Simulation summary

We ran LDA on Ge-doped rutile TiO₂ (4 Ge replacing Ti in 8 formula units) (one quasi-random realization, no residual stress) (remark: not checked against measurements) and found that its relative energy vs. 0.5 rutile TiO₂ + 0.5 rutile GeO₂ is 68.6 meV per formula unit.

When a rutile TiO₂/GeO₂ (001) superlattice (alternating 1 and 1 cation planes, zero stress) is calculated with PBEsol (remark: not checked against measurements), the relative energy vs. 0.5 rutile TiO₂ + 0.5 rutile GeO₂ is 9.0 meV per formula unit.